Calculated properties

With r²SCAN, we obtain for zinc- and tantalum-codoped wurtzite GaN, with 16.7% and 8.33% of cation sites occupied, respectively (zero external stress, random alloy modelled by one Ga36Zn8Ta4N48 SQS) (remark: not checked against measurements) an electromechanical coupling kt² of 1.9 %.
With r²SCAN-D4//PBE0-D3(BJ), we obtain for the gas-phase reaction AlH2(iPr-amd) → AlH(iPr-amd) + H (iPr-amd: N,N'-diisopropylacetamidinate) (remark: not checked against measurements) a reaction enthalpy at 298 K of 348.5 kJ/mol.
Calculations on a Zn atom (bonded to 4 O at 1.96 to 2.02 Å) in amorphous 5:1:6 indium-gallium-zinc oxide (melt-quench model no. 2, without defects) with r²SCAN (remark: such values missed their lab check; a learned potential made the glass; the sign means little, as η is near 1) yield a quadrupole coupling C_Q of ⁶⁷Zn of 18.1 MHz and a field-gradient asymmetry η of 0.94.
With PBEsol on rescaled r²SCAN geometries, we obtain for a freestanding 1.2-nm-diameter nanowire oriented along the [110] direction of cubic RhAl in Pm-3m, #221 (wire stoichiometry Al18Rh18, 36 atoms in the 1D unit cell) (remark: a slightly lower magnetic state may exist) a density of states at the Fermi level of 0.710 states/(eV atom).
With rev-vdW-DF2, we obtain for HCOO adsorbed on Ru(10-11) a net Bader charge on the adsorbate of -0.58 e, a work function change on adsorption (one adsorbate per 0.93 nm²) of -0.31 eV and a highest harmonic wavenumber of the adsorbate of 2968 cm-1.
Calculations on Bi_{Ga} in beta-Ga2O3 (4i site, CN = 6 (O), d_avg = 2.00 Å, each μ equal to that of the pure element) with rev-vdW-DF2 with HSE06 band edges (remark: not checked against measurements) yield a formation energy with Fermi level in mid gap of 3.48 eV and a most stable charge with Fermi level in mid gap of 0.00 e.
With RPBE//r²SCAN+rVV10, we obtain for the etch step (*Si)3SiH + H2O(g) → (*Si)2SiH(OH) + *SiH (H2O breaking the Si-Si back bond) on Si(111) capped by a monolayer of H, one on each topmost Si (surface area of 1.15 nm² per cell) (remark: not checked against measurements) an adsorption energy before reaction (negative if bound) of 0.09 eV and a reaction energy (from the separated reactants to the product) of 0.64 eV.
Calculations on CH3O(a) → HCHO(a) + H(a) on the Ir(111) facet with RPBE//rev-vdW-DF2 (remark: not checked against measurements) yield a reaction energy (each species adsorbed separately) of -0.26 eV.
With rev-vdW-DF2//r²SCAN+rVV10, we obtain for the reaction Ru(tmm)(CO)3 → Ru(tmm)(CO)2* + CO* (Ru(tmm)(CO)3 = tricarbonyl(trimethylenemethane)ruthenium) at a full inhibitor layer of trimethoxy(propyl)silane (bound by Si(nPr)(OMe)3 → SiC6H15O3* + ½ H2; 1.8 per nm²) on bare (111) face of platinum (A = 1.67 nm² per cell) (remark: not checked against measurements; from a constrained structure, not a true saddle; the inhibitors move aside, over an unknown barrier; the top may be a constrained point on the way into the layer) a transition-state energy (relative to the separated reactants) of -0.48 eV and a shift of the transition-state energy by the inhibitor (inhibited less uninhibited surface, each at its best site) of 2.52 eV.
Calculations on the reaction Ta(NH)Br5* → Ta(HBr)NBr4* on N-terminated ε-TaN(10-11) with optB88-vdW//rev-vdW-DF2 (remark: the same calculation in rev-vdW-DF2 missed its lab check; only an estimate, as no saddle converged) yield an activation barrier from the adsorbed reactant of 1.17 eV.
Calculations on the reaction CH2CCH* → CH2C* + CH* on N/Ti-terminated TiN(100) with harmonic transition-state theory on RPBE//rev-vdW-DF2 yield a log10 of the forward rate constant in s⁻¹ (200 °C) of -12.7, a log10 of the forward rate constant in s⁻¹ (300 °C) of -8.5, a log10 of the forward rate constant in s⁻¹ (400 °C) of -5.5 and a log10 of the backward rate constant in s⁻¹ (300 °C, per site at unit coverages) of 9.1.
Calculations on AlN in the flat-layer P6_3/mmc-type hexagonal structure (planarity imposed), with Zn on 16.7% and Ti on 16.7% of cation sites (zero external stress, random alloy modelled by one Al32Zn8Ti8N48 SQS) with GGA-PBEsol (remark: the same calculation in HSE06 missed its lab check) yield a theoretical band gap (counting any defect levels) of 0.2 eV.
Calculations on the reaction N-H* + AlCl3 → N-AlCl2* + HCl on a-Si3N4 with an areal density of 4.3 per nm² for NH2 and 4.3 per nm² for NH (A = 1.16 nm² per cell) with HSE06-D3(BJ)//r²SCAN+rVV10 (remark: not checked against measurements; its edge-sharing tetrahedra may be unusually reactive; one patch of a glass that a learned potential made; the adsorbed by-product has given its proton to another atom; the slab has a lower form) yield a reaction energy (from the separated reactants to the adsorbed products) of -2.18 eV and a desorption energy of the gaseous product of 0.99 eV.
With scalar-relativistic LDA, we obtain for an isolated pair of neutral Ca and Hf atoms (lowest electronic state found, classical scattering by the repulsive part of the potential, by centre-of-mass energy) (remark: not checked against measurements) a momentum-transfer cross section (at 100 eV) of 4.19 Å², a momentum-transfer cross section (at 300 eV) of 2.60 Å², a momentum-transfer cross section (at 1000 eV) of 1.42 Å² and a momentum-transfer cross section (at 3000 eV) of 0.744 Å².
Calculations on Co_{B} in cubic BN in F-43m, #216 (ground-state configuration in each charge state) with DD-r²SCAN (remark: not checked against measurements) yield a lowest principal value of the elastic dipole (positive if it expands the crystal) (charge +1, Fermi level at the valence band top) of 15.4 eV, a middle principal value of the elastic dipole (positive if it expands the crystal) (charge +1, Fermi level at the valence band top) of 15.8 eV and a highest principal value of the elastic dipole (positive if it expands the crystal) (charge +1, Fermi level at the valence band top) of 27.2 eV.
With ωB97M-V//ωB97X-D3(BJ), we obtain for the reactant complex of the gas-phase reaction HfCpCl3 + Si(O)(OSiH3)2 → Hf(OSiCl(OSiH3)2)CpCl2 (singlet; second reactant: a molecular model of a silanone, which is an Si=O; surface modeled: silica) (remark: not checked against measurements) an enthalpy at 298 K relative to the separated reactants of -98.3 kJ/mol.
Calculations on the gas-phase dissociative ionization e⁻ + ZrMeCl3 → ZrMeCl2⁺ + Cl + 2 e⁻ with B2GP-PLYP-D3(BJ)//ωB97X-D3(BJ) (remark: not checked against measurements) yield a thermochemical threshold energy at 0 K of 12.45 eV.
Calculations on one H2O molecule in hydrogenated amorphous silicon, with 10% H (modelled as H12Si108) (at one cell's lowest site, centred 2.81 Å from the nearest atom of the undisturbed glass, closest contact H to Si 2.52 Å) with r²SCAN on r²SCAN+rVV10 geometries (remark: not checked against measurements; a learned potential made the glass; for the intact gas, which may also react with the glass) yield a solution energy (from the free gas, negative if bound) of 0.02 eV.
With transition-state theory on PBE0-D3(BJ), we obtain for the gas-phase reaction Se(OiPr)2 + H2O → Se(OH)(OiPr) + iPrOH (remark: not checked against measurements; the barrier from the reactants' complex may be much higher) a log10 of the rate per molecule in s⁻¹ under 100 Pa of the co-reactant (200 °C) of -10.3, a log10 of the rate per molecule in s⁻¹ under 100 Pa of the co-reactant (300 °C) of -8.1 and a log10 of the rate per molecule in s⁻¹ under 100 Pa of the co-reactant (400 °C) of -6.6.
With HSE06 on r²SCAN+rVV10 geometries, we obtain for Sc-doped zinc-blende AlN (25% of cations replaced) (zero external stress, random alloy modelled by one Al36Sc12N48 SQS) (remark: not checked against measurements) a highest filled level relative to the wurtzite phase's (aligned at the anions) of -0.23 eV and a lowest empty level relative to the wurtzite phase's (aligned at the anions) of -0.36 eV.
Calculations on Ni(cyclo[C(CHCH3)CHCHCHCH]) adsorbed on Ni/Si-terminated NiSi(111) with optB88-vdW//rev-vdW-DF2 (remark: the same calculation in rev-vdW-DF2 missed its lab check) yield a formation energy (against Ni(s), CH4(g) and H2(g)) of 4.91 eV.
With CCSD(T)//PBE0-D3(BJ), we obtain for the gas-phase reaction BMe2(NHMe) → BHMe2 + HN=CH2 (remark: not checked against measurements) a reaction enthalpy at 298 K of 241.2 kJ/mol.
Calculations on the reaction Mg* + pyridine(g) → Mg(py)* (py = pyridine) at a top Mg atom (originally bonded to 5 Cl) on MgCl2 (10-14) (surface area of 1.56 nm² per cell) with HSE06-D3(BJ)//r²SCAN+rVV10 (remark: not checked against measurements) yield a reaction energy of the ligand's uptake of -1.27 eV.
With r²SCAN, we obtain for the Σ5 (430)/(100)[001] asymmetric tilt grain boundary in bcc Mo a shortest Mo-Mo distance of 2.46 Å.
Calculations on the reaction CH3CH(CH3)NH* → CH3CH(CH3)N* + H* on Al/Ni-terminated NiAl(110) with RPBE//rev-vdW-DF2 (remark: not checked against measurements) yield a reaction energy (each species adsorbed separately) of -0.05 eV.
Calculations on H interstitial near the amorphous Al2O3/amorphous SiO2 interface (z = 0.3 Å into a-SiO2 (z = 0 at interface 2), nearest bonded atoms 1 O at q = +1 and 1 Al at q = -1) with HISS (remark: one site in one model; a lower state of another sort isn't counted; the H stays a proton, with its electrons on the stack's own atoms; its depth differs with its charge; the same calculation in HSE06 missed its lab check) yield an effective correlation energy U (charge 0) of -2.86 eV.
With GGA-PBEsol, we obtain for wurtzite Al0.75Sc0.25N doped with 12.5% B on the cation sites (zero stress, one Al30Sc12B6N48 SQS supercell, coherent switching path through the planar layered-hexagonal structure) (remark: the same calculation in r2SCAN+rVV10 missed its lab check; real films switch at far lower fields) an intrinsic coercive field from the path's steepest slope (forward) of 15.7 MV/cm and an intrinsic coercive field from the path's steepest slope (backward) of 18.1 MV/cm.
Calculations on a short-circuited W(110)/Hf0.5Zr0.5O2(001)/W(110) capacitor with a polar Pca2_1 film (8 cation layers thick, ordered alloy, bcc W strained to match the film, abrupt interfaces, single domain, polarization relative to cubic fluorite, 1/2 extra N per outermost cation at the top interface, P pointing away from that interface) with RPBE on r²SCAN+rVV10 geometries (remark: not checked against measurements) yield an out-of-plane electric field in the film (negative if it opposes the polarization) of 0.6 MV/cm.
With ωB97M-V//ωB97X-D3(BJ), we obtain for the breakup of the free negative ion Sn(SiCl3)Cl3⁻ into Sn(SiCl3)Cl2 and Cl⁻ fragments (remark: not checked against measurements) a dissociation energy at 0 K of 2.38 eV.
With scalar-relativistic MP2, we obtain for a free pair of neutral cobalt and arsenic atoms (lowest electronic state found, head-on collision, vs. center-of-mass energy) (remark: not checked against measurements; far from CCSD(T), as second order isn't enough) a distance of closest approach (at 1 eV) of 1.557 Å, a distance of closest approach (at 3 eV) of 1.505 Å, a distance of closest approach (at 10 eV) of 1.384 Å and a distance of closest approach (at 30 eV) of 1.215 Å.
Calculations on a surface Hf atom (bonded to 7 O, and to O of the adsorbate; 2.5 Å below the adsorbate-free surface's top heavy atom) beside intact adsorbed Si(OEt)4 on HfO2 (amorphous, 6.7 surface OH per nm²) (adsorption density 0.84 nm⁻²) with HSE06 ΔSCF on r²SCAN+rVV10 geometries (remark: its lab check passed, but had no case like this; one small patch, and a learned potential made the glass; a bond of the surface opens; less sure for a transition metal in a compound) yield a core-level Hf 4f7/2 binding-energy shift (relative to the substrate's own line) of 0.61 eV.
Calculations on wurtzite AlN doped with 8.33% In on the cation sites ((0001) film under +2% biaxial strain, one quasirandom Al44In4N48 supercell, lowest of the unconstrained polarization-reversal paths found, 48 f.u. reversed) with HSE06 on r²SCAN+rVV10 geometries yield a theoretical band gap (at the transition state) of 4.2 eV.